According to rev-vdW-DF2, Ti(HBr)NBr(a) → TiNBr(a) + HBr(a), TiN(100), N/Ti termination (remark: freeing the products takes more than this barrier; a reactant or product has no intact minimum) has a length of the breaking Ti-Br bond in the transition state of 3.42 Å, a ν_imag of the transition state (magnitude, slab frozen) of 24 1/cm, a net atomic Bader charges summed over the adsorbate in the transition state of -0.53 e and a ZPE correction to the forward barrier of 0.02 eV.